[r2SCAN+SOC] Hf₂SnS₅Se, V_Hf⁰ (next to 6 S) in a sheet, 27-atom cell, chemical potentials of the pure elements (remark: doubtful: it includes the strain energy of another functional's geometry): defect formation enthalpy ΔHf = 7.58 eV
[HISS] BeZn₃Te₄ (space group #121), (100) facet, film thickness 8.9 Å: computed min. direct gap = 1.942 eV
[r²SCAN] CuCoS₂ (space group #11): density ρ = 4.841 g/cm3, mean NN distance = 2.172 angstrom, unit-cell parameter a = 5.814 angstrom, lattice parameter b = 3.353 angstrom, c-axis length = 6.850 angstrom, Co–neighbour distance averaged over the 6 closest atoms = 2.254 angstrom
[PET-OMat-S (machine-learned potential)] Mn₃Ga₂Al (space group #65), (100) facet, film thickness 5.7 Å: surface energy σ = 1.48 J m⁻²
[r²SCAN] La₂NiAl₄Ge₂ (space group #139), (101) facet, film thickness 12.4 Å: computed bandgap = 0.00 eV
[LDA] Cr₂CoC (space group #62), (010) facet, film thickness 9.7 Å: electronic density of states near the Fermi level (within about 0.2 eV) = 1.073 states/eV per atom, spin polarisation in the vicinity of the Fermi level = 13.05 %, maximum local spin moment = 1.654 Bohr magnetons
[HSE06] ordered CdS₀.₄Se₀.₆ (space group #5), (100) facet, film thickness 4.7 Å: ionization energy = 6.52 eV
[PBEsol] MgScNi4 (space group F-43m), Mn substituting for Ni, 1 in 16: substitution energy = 0.63 eV
[HISS] BaFeTeO₆ (space group #149), (112̄0) facet, film thickness 10.2 Å: electron affinity χ = 5.97 eV
[WC] Sn₃Se₃S, V_Sn⁰ (next to 1 S and 3 Se) in a sheet, 28 atoms per supercell: computed widest gap in the density of states around EF = 0.252 eV, computed HOMO-LUMO energy gap ΔEHL = 0.252 eV
[WC] HfZrSn (space group #129): electronic density of states near the Fermi level (within about 0.4 eV) = 0.809 states/eV per atom
[HSE06] InGa₃AlSb₅ (space group #1), V_Sb⁰ (next to 1 Al and 3 Ga), 30 atoms per supercell: computed HOMO-LUMO energy gap ΔEHL = 0.000 eV
[PBEsol] Ta₃Mo, (001)-oriented film, around 11 Å thick, {332} surface in the parent cubic setting, substitutional Hf on the outermost Ta sites: electronic density of states near the Fermi level (within about 0.2 eV) = 0.989 states/eV per atom
[r²SCAN] cubic Ca₂Sn (space group #225), Si_Sn, 1 in every 8 substituted: unit-cell parameter a = 7.497 angstrom, avg. dopant–NN distance (8 neighbors) = 3.180 angstrom, ΔV/V (per-atom volumes) = -1.855 %
[r²SCAN] FeRh₆Pt (space group #123): electronic density of states near the Fermi level (within about 0.4 eV) = 1.196 states/eV per atom, maximum local spin moment = 3.390 Bohr magnetons
[r²SCAN] Cd₃S₂Se (space group #186), Fᵢ⁰, 36 atoms per supercell: max. displacement of host atoms = 0.246 angstrom